With ωB97M-V/SMD//B3LYP-D4, we obtain for acid hydrolysis of the Ge–O bond in the GeO<sub>2</sub> cluster model Ge(OH)<sub>3</sub>-OGe(OH)<sub>3</sub> by aqueous H<sub>3</sub>O⁺ (6 further explicit waters, etchant at 1 mol/L, associative path) (remark: this method missed its lab check; the change with temperature is unreliable; probably too high, as the hydronium must stay beside the bond) a maximum Gibbs energy rise from the reactants or any minimum to a later transition state at 80 °C of 54.7 kJ/mol, a common logarithm of the transition-state theory (TST) rate per bond per second in 1 molar etchant at 80 °C of 4.8, a maximum Gibbs energy rise from the reactants or any minimum to a later transition state at 160 °C of 73.7 kJ/mol and a common logarithm of the transition-state theory (TST) rate per bond per second in 1 molar etchant at 160 °C of 4.1.

Calculations on the aqueous cleavage of the Al-Sb bond of Al(OH)2(H2O)-SbH2 (a cluster model of AlSb) by HCl (3 further explicit waters, etchant at 1 mol/L, its parts already together, a path on which the metal first binds the new group) with ωB97M-V/SMD//B3LYP-D4 (remark: this method missed its lab check; the change with temperature is unreliable; the metal has fewer neighbors than in many solids, so may react far more easily than its film; the metal may hold too few waters; ωB97M-V's barriers on metals are below measured ones) yield a maximum Gibbs energy rise from the reactants or any minimum to a later transition state at 80 °C of 34.7 kJ/mol and a base-10 logarithm of the per-bond Eyring rate in s⁻¹ at 80 °C and a pre-associated etchant concentration of 1 mol L⁻¹ of 7.7.

With ωB97M-V/SMD//B3LYP-D4, we obtain for the aqueous cleavage of the Ge-Se bond of GeH2(OH)-SeGeH3 (a cluster model of GeSe) by acid hydrolysis with H3O⁺ (3 further explicit waters, etchant at 1 mol/L, associative path) (remark: this method missed its lab check; the change with temperature is unreliable; probably too high, as the hydronium must stay beside the bond) a maximum Gibbs energy rise from the reactants or any minimum to a later transition state at 80 °C of 111.0 kJ/mol, a common logarithm of the transition-state theory (TST) rate per bond per second in 1 molar etchant at 80 °C of -3.6, a maximum Gibbs energy rise from the reactants or any minimum to a later transition state at 160 °C of 127.2 kJ/mol and a common logarithm of the transition-state theory (TST) rate per bond per second in 1 molar etchant at 160 °C of -2.4.

Calculations on the aqueous oxidation of the Si-Si bond of Si(OH)3-Si(OH)3 (a cluster model of silicon) by peracetic acid (3 further explicit waters, etchant at 1 mol/L, multistep oxidation) with ωB97M-V/SMD//B3LYP-D4 (remark: this method missed its lab check; the change with temperature is unreliable) yield a maximum Gibbs energy rise from the reactants or any minimum to a later transition state at 80 °C of 100.3 kJ/mol and a common logarithm of the transition-state theory (TST) rate per bond per second in 1 molar etchant at 80 °C of -2.0.

With ωB97M-V/SMD//B3LYP-D4, we obtain for the aqueous cleavage of the Si-Si bond of SiF-Si across the dimer of a nine-atom cage cut from Si(100) and capped with H (a cluster model of silicon) by water (3 further explicit waters, in pure water, associative path) (remark: this method missed its lab check; the change with temperature is unreliable) a maximum Gibbs energy rise from the reactants or any minimum to a later transition state at 80 °C of 86.4 kJ/mol, a log10 of the Eyring rate constant per bond (s⁻¹) in pure water at 80 °C of 0.1, a maximum Gibbs energy rise from the reactants or any minimum to a later transition state at 160 °C of 100.8 kJ/mol and a log10 of the Eyring rate constant per bond (s⁻¹) in pure water at 160 °C of 0.8.

With ωB97M-V/SMD//B3LYP-D4, we obtain for acid hydrolysis of the Si–Ge bond in the SiGe cluster model SiH<sub>2</sub>(OH)-GeH<sub>3</sub> by aqueous H<sub>3</sub>O⁺ (3 further explicit waters, etchant at 1 mol/L, direct path with no adduct) (remark: this method missed its lab check; the change with temperature is unreliable; probably too high, as the hydronium must stay beside the bond; ωB97M-V's barriers for Ge and SiGe are far above those from measured etch rates) a maximum Gibbs energy rise from the reactants or any minimum to a later transition state at 80 °C of 140.6 kJ/mol, a common logarithm of the transition-state theory (TST) rate per bond per second in 1 molar etchant at 80 °C of -7.9, a maximum Gibbs energy rise from the reactants or any minimum to a later transition state at 160 °C of 156.5 kJ/mol and a common logarithm of the transition-state theory (TST) rate per bond per second in 1 molar etchant at 160 °C of -5.9.

With ωB97M-V/SMD//B3LYP-D4, we obtain for aqueous H<sub>2</sub>O<sub>2</sub>/HF oxidation of the Si-H bond, with Si(SiH<sub>3</sub>)F<sub>2</sub>-H as a cluster model of silicon (3 further explicit waters, etchant at 1 mol/L, its parts already together, multistep oxidation) (remark: this method missed its lab check; the change with temperature is unreliable) a maximum Gibbs energy rise from the reactants or any minimum to a later transition state at 80 °C of 94.6 kJ/mol and a base-10 logarithm of the per-bond Eyring rate in s⁻¹ at 80 °C and a pre-associated etchant concentration of 1 mol L⁻¹ of -1.1.

Calculations on the aqueous cleavage of the B-N bond of B(NH2)2-NHB(NH2)2 (a cluster model of boron nitride) by F⁻ (3 further explicit waters, etchant at 1 mol/L, associative path) with ωB97M-V/SMD//B3LYP-D4 (remark: this method missed its lab check; the change with temperature is unreliable) yield a maximum Gibbs energy rise from the reactants or any minimum to a later transition state at 80 °C of 131.8 kJ/mol and a common logarithm of the transition-state theory (TST) rate per bond per second in 1 molar etchant at 80 °C of -6.6.

With ωB97M-V/SMD//B3LYP-D4, we obtain for the aqueous reaction of water with the SiGe model cluster GeH<sub>2</sub>(SiH<sub>3</sub>)-SiH<sub>3</sub> that breaks the Ge–Si bond (6 further explicit waters, in pure water, direct path with no adduct) (remark: this method missed its lab check; the change with temperature is unreliable; rough, as its top isn't a saddle; ωB97M-V's barriers for Ge and SiGe are far above those from measured etch rates) a maximum Gibbs energy rise from the reactants or any minimum to a later transition state at 80 °C of 200.8 kJ/mol, a log10 of the Eyring rate constant per bond (s⁻¹) in pure water at 80 °C of -16.8, a maximum Gibbs energy rise from the reactants or any minimum to a later transition state at 160 °C of 214.9 kJ/mol and a log10 of the Eyring rate constant per bond (s⁻¹) in pure water at 160 °C of -13.0.

Calculations on the breaking of the Si-O bond in a cluster model of SiO<sub>2</sub>, Si(OSiH<sub>3</sub>)<sub>3</sub>-OSiH<sub>3</sub>, on reaction with H<sub>2</sub>F<sub>3</sub>⁻ in the aqueous phase (3 further explicit waters, etchant at 1 mol/L, associative path) with ωB97M-V/SMD//B3LYP-D4 (remark: this method missed its lab check; the change with temperature is unreliable) yield a maximum Gibbs energy rise from the reactants or any minimum to a later transition state at 80 °C of 63.5 kJ/mol and a common logarithm of the transition-state theory (TST) rate per bond per second in 1 molar etchant at 80 °C of 3.5.